Calculated properties

Crystal & Symmetry & Case & Method & Remark & Result & expt. \\
\hline
CoAuCu & P3m1 & +1% biaxial strain in the (11-20) plane & DFT-PBEsol & - & net magnetic moment μ 0.56 μ_B/atom & - \\
TlPbI$_3$ (thallium lead iodide) & R$\bar{3}$ & - & HISS & - & theoretical band gap 3.21 eV & TlPbI3 (Cmcm): band gap 2.3 eV \\
K2Li2TiSe4 & C2/m & - & PET-OMat-S (machine-learned potential) & - & formation energy per atom -1.19 eV/atom & - \\
NiC2N2SeS & Cm & +3% uniaxial strain along [010] & rVV10 & - & volume 17.0 A^3/atom & - \\
CsMg$_4$PAs$_2$ & P4/mmm, #123 & -2% isotropic strain within the (100) plane & DFT (LDA) & without LO-TO splitting & highest phonon wavenumber at q = 0 (without LO–TO splitting) 330 cm-1 & - \\
Sn$_2$TiVC$_4$ & P3m1 & - & DFT-PBEsol & - & density of states within about 0.2 eV of the Fermi energy 0.362 states/eV per atom & - \\
MoSi4C5 & P3m1 & - & PBEsol+DMFT & - & largest paramagnetic-state d-shell local moment at long times 0.145 μ_B; maximum equal-time d-shell moment 1.753 μ_B; quasiparticle mass enhancement 1.127 & - \\
Cu$_2$Cs$_2$Cl$_2$IBr & Amm2 & +1.5% strain applied along the [001] axis & DFT-HSE06 & - & frequency of the lowest Γ-point optical mode (negative values denote imaginary frequencies) 36.19 cm-1 & - \\
Al$_2$Ca$_6$O & C2/m & - & HSE12s & - & density of states within about 0.2 eV of the Fermi energy 0.689 states/eV per atom & - \\
quaternary Heusler GaCoFeCr & - & - & DFT-r2SCAN & - & theoretical band gap 0.00 eV & - \\
WCu2 & P6/mmm & - & MACE-MPA-0 (machine-learned potential) & - & volume 13.1 A^3/atom & - \\
Al$_3$InP$_4$ & P3m1 & [0001], [1$\bar{1}$00] shear strain component = +2.25% & DFT-HSE06 & - & theoretical band gap 2.17 eV & - \\